{"compound": "cubic F6K2NaZn", "space_group": "Fm-3m, cubic", "method": "LDA", "electronic DOS in a window of about ±0.2 eV centered on the Fermi energy [states/eV per atom]": 0.805}
{"compound": "(101)-oriented tetragonal B2Fe3 surface", "space_group": "P4/mbm, tetragonal", "system": "d_slab = 3.8 Å", "method": "r²SCAN", "electronic DOS in a window of about ±0.2 eV centered on the Fermi energy [states/eV per atom]": 0.381, "spin polarisation in the vicinity of the Fermi level [%]": -18.31, "max. atomic spin moment ms [μB]": 2.881}
{"compound": "tetragonal Co4Rh", "space_group": "I4/mmm, tetragonal", "method": "r²SCAN", "electronic DOS in a window of about ±0.2 eV centered on the Fermi energy [states/eV per atom]": 0.788, "spin polarisation in the vicinity of the Fermi level [%]": -62.84, "shear modulus (VRH average) [GPa]": 100.3, "isotropic Young's modulus in the Voigt–Reuss–Hill (VRH) scheme [GPa]": 259.2, "C11 [GPa]": 364.6, "C12 [GPa]": 97.18}
{"compound": "(110)-oriented orthorhombic In3Zr5 surface", "space_group": "Fmmm, orthorhombic", "system": "d_slab = 12.7 Å", "method": "HSE12", "electronic DOS in a window of about ±0.2 eV centered on the Fermi energy [states/eV per atom]": 0.714}